Computed values

| Formula | Symmetry | Functional | Cell volume per atom [Å³ per atom] |
|---|---|---|---|
| CdAsP | I2₁2₁2₁, #24 | HSE06 | 24 |
| CsPbH3 | R3m | r²SCAN | 23 |